Simulation summary

gaseous Al(vinyl)⁺, doublet, cation of: vinylaluminium by ωB97X-D3(BJ) -> distance from the aluminum centre to a ligand carbon atom 1.941 Å
gaseous [AlMe2(OMe)]2 by PBE0-D3(BJ) -> interatomic distance between the central aluminum atom and the carbon atom of the ligand 1.956 Å, interatomic distance between the central aluminum atom and the oxygen atom of the ligand 1.853 Å, intrinsic atomic orbital charge on the central Al 1.23 e, Q_Bader of the central Al 2.41 e, internuclear distance between the central atoms 2.815 Å
pre-reactive complex in the gas-phase reaction of Al(CH3)3 with Si(NH2)(OSiH3)3 to give Al(CH3)2(NH2) and Si(CH3)(OSiH3)3, singlet; second reactant: a molecular model of an amino group on oxide; surface modeled: silicon oxynitride by ωB97X-D3(BJ) -> Al-C internuclear distance for the bond broken in going from reactants to products 1.98 Å, bond order (Mayer) of the Al–C bond broken on going from reactants to products 0.99, Si-N internuclear distance for the bond broken in going from reactants to products 1.76 Å, bond order (Mayer) of the Si–N bond broken on going from reactants to products 1.08, separation of the aluminum and nitrogen atoms between which the reaction forms a bond 2.08 Å, Mayer bond order (MBO) of the Al–N bond created during the reaction 0.48
gaseous AlMe2Cl(SMe2) by PBE0-D3(BJ) -> interatomic distance between the central aluminum atom and the carbon atom of the ligand 1.957 Å, interatomic distance between the central aluminum atom and the chlorine atom of the ligand 2.169 Å, interatomic distance between the central aluminum atom and the sulfur atom of the ligand 2.463 Å, intrinsic atomic orbital charge on the central Al 0.95 e, Q_Bader of the central Al 2.33 e
gaseous AlMe2(hfac), name: (hexafluoroacetylacetonato)dimethylaluminium by ωB97X-D3(BJ) -> distance from the aluminum centre to a ligand carbon atom 1.944 Å, distance from the aluminum centre to a ligand oxygen atom 1.879 Å, C–Al–C angle 126 degrees, carbon–aluminum–oxygen angle 108 degrees, O–Al–O angle 92 degrees
reactant complex of the gas-phase ligand exchange Ir(MeCp)(chd) + AlCl3 → Ir(chd)Cl + Al(MeCp)Cl2, singlet; chd: 1,3-cyclohexadiene by ωB97X-D3(BJ) -> separation of the aluminum and carbon atoms between which the reaction forms a bond 2.21 Å, Mayer bond order (MBO) of the Al–C bond created during the reaction 0.53
gaseous AlEt3(py), py: pyridine by PBE0-D3(BJ) -> interatomic distance between the central aluminum atom and the carbon atom of the ligand 1.989 Å, interatomic distance between the central aluminum atom and the nitrogen atom of the ligand 2.048 Å, intrinsic atomic orbital charge on the central Al 1.01 e, Q_Bader of the central Al 2.34 e
gaseous AlMe2(OSiH3) by PBE0-D3(BJ) -> interatomic distance between the central aluminum atom and the carbon atom of the ligand 1.946 Å, interatomic distance between the central aluminum atom and the oxygen atom of the ligand 1.695 Å, intrinsic atomic orbital charge on the central Al 1.29 e, Q_Bader of the central Al 2.37 e